First-principles data

| Crystal | Symmetry | Case | Theory | Remark | Result |
|---|---|---|---|---|---|
| Cu6AsPS8 | Pm | - | GGA-PBE | - | heat of formation -0.24 eV/atom |
| Ta2VC3 | P-3m1 | neutral Ta-on-V antisite, 24-atom cell | GGA-PBE | - | mean outward NN displacement Δr around the defect 0.039 Å; greatest distance moved by any host atom 0.042 Å |
| TiNb$_3$Al$_2$C$_2$ | P3m1, #156 | point defect P$_\text{C}$ (next to 6 Nb), 1 out of 8 | LDA | - | density of electronic states g(E) within roughly 0.4 eV on either side of the Fermi level 0.402 states/eV per atom |
| (11$\bar{2}$0) AgIn surface | P3m1, #156 | 9.4 Å slab | LDA | doubtful: it includes the strain energy of another functional's geometry | surface energy σ 0.62 J/m2 |
| K3P | P63/mmc | (0001) surface, 15.2 Å film | PET-OMat-S (machine-learned potential) | - | surface energy σ 0.19 J/m2 |
| ordered NaTa$_{0.5}$Nb$_{0.5}$O$_3$ | Fm$\bar{3}$m, #225 | - | r²SCAN | - | heat of formation -2.84 eV/atom |
| B3N2P | Imm2 | - | PET-OMat-S+D3(BJ) (machine-learned potential) | - | heat of formation -0.65 eV/atom |
| (1 0 0) PtNiGe$_2$ surface | Pmn2$_1$, #31 | 7.2 Å slab | r²SCAN | - | mean distance to the closest neighbouring atom 2.383 Å; z$_{max}$ − z$_{min}$ of the slab's atomic positions 5.665 Å; minimum atomic pair distance r$_{min}$ 2.303 Å |